Calculated properties

Formula	Case	Method	Remark	net per-cycle Co growth at 100 °C [atoms/nm²]	net per-cycle Si growth at 100 °C [atoms/nm²]	net per-cycle Co growth at 200 °C [atoms/nm²]	net per-cycle Si growth at 200 °C [atoms/nm²]	net per-cycle Co growth at 300 °C [atoms/nm²]	net per-cycle Si growth at 300 °C [atoms/nm²]
thermal atomic layer deposition of CoSi₂ from Co₂(CO)₈ followed by SiH₃CH₃ on the mixed Co/Si-terminated CoSi₂(110) surface	doses: 10 Pa for 2 s then 100 Pa for 10 s, with 5 s purges	a mean-field microkinetic model on RPBE//rev-vdW-DF2 (worse than guessing on published processes)	this model missed its lab check; growth from the precursor alone may be false; the model has no sink for the precursor's carbon, so any that stays limits growth; saturation is unsure, as dense layers rebuild the surface; no growth of CoSi2, with solid C favoured; that may be false, as this functional puts deposition too far uphill	0.0092	0.00	0.025	0.00	0.035	0.035